DFT results

r²SCAN+rVV10 predicts that the VB(010) [Cmcm]/V$_{2}$B$_{3}$(010) [Cmcm] interface has a work of interfacial separation of 8.47 J m-2, a shortest interatomic distance across the interface of 2.30 angstrom and a contact potential difference (CPD) of -0.172 eV.
r²SCAN+rVV10 gives the KTaO$_{3}$(110) [Pm$\bar{3}$m]/Si$_{3}$N$_{4}$(10$\bar{1}$0) [P6$_{3}$/m] interface a work of interfacial separation of 1.45 J m-2, a shortest interatomic distance across the interface of 1.66 angstrom and an interfacial dipole energy of -1.67 eV.
r²SCAN+rVV10 gives the YNi$_{2}$(111) [Fd$\bar{3}$m]/CaMg$_{2}$As$_{2}$(0001) [P$\bar{3}$m1] interface (remark: this method failed a lab check: work of separation) a work of interfacial separation of 2.03 J m-2.
r²SCAN+rVV10 predicts that a film of Re(0001) on N-ended TaN(11$\bar{2}$1) (ε-TaN structure) has a work of separation (WoS) of 3.77 J m-2, a min(W$_{sep}$, 2γ_metal) of 3.77 J m-2, a contact angle of 80.0 degrees and a metal–substrate distance of 1.18 angstrom.
r²SCAN+rVV10 predicts that the HfS$_{2}$(0001) [P$\bar{3}$m1]/ZrO$_{2}$(111) [Fm$\bar{3}$m] interface has a work of interfacial separation of 0.437 J m-2, a shortest interatomic distance across the interface of 3.28 angstrom and an interfacial dipole energy of -0.577 eV.
r²SCAN+rVV10 gives the Ti(10$\bar{1}$1) [P6$_{3}$/mmc]/LiBr(100) [Fm$\bar{3}$m] interface (remark: this method failed a lab check: work of separation) a work of interfacial separation of 0.689 J m-2.
r²SCAN+rVV10 predicts that the TeO$_{3}$(01$\bar{1}$2) [R$\bar{3}$c]/GeAsSe(001) [Pnna] interface has a work of interfacial separation of 1.04 J m-2, a shortest interatomic distance across the interface of 1.76 angstrom and an interfacial dipole energy of 3.17 eV.
r²SCAN+rVV10 gives Ti(0001) on ThO2(111) (fluorite structure) (remark: this method failed a lab check: a work of adhesion's change between two substrates) a work of separation (WoS) of 2.02 J m-2, a min(W$_{sep}$, 2γ_metal) of 2.02 J m-2 and a contact angle of 99.3 degrees.